a single layer of NbOI<sub>2</sub>-type NbOCl<sub>2</sub> (at +2% strain along the metal-oxygen chain axis with the other axis held, relaxed from a polar start) was studied in PBEsol (remark: the same calculation in r2SCAN+rVV10 missed its lab check), where its polar displacement of the metals along the metal-oxygen chain axis equals 0.179 Å.
A Ga atom (bonded to 5 O at 1.88 to 2.02 Å) in amorphous Ga<sub>2</sub>O<sub>3</sub> (defect-free, quenched sample 4) was studied in HSE06 on r2SCAN geometries (remark: such values missed their lab check; a learned potential made the glass), where its quadrupole coupling C_Q of ⁷¹Ga equals -11.5 MHz.
Within rev-vdW-DF2 on r2SCAN+rVV10 geometries, one Fe atom on a free-standing 1H-MoTe<sub>2</sub> sheet with an O impurity on one Te site of the upper surface (remark: not checked against measurements; a trap on the path costs more to leave; from below, a trap on the path costs more to leave; assumes that the spin changes freely; this method shows no barrier at that structure) is found to have a barrier to pass through the sheet from where it lands (from below) of -0.26 eV.
Within r2SCAN, the Σ93 (825)[11-2] symmetric tilt grain boundary in fcc Al (remark: not checked against measurements) is found to have a work of separation to the crystal's plain, relaxed faces of 1.59 J/m² and a work of cleaving the perfect crystal on the boundary's planes of 2.22 J/m².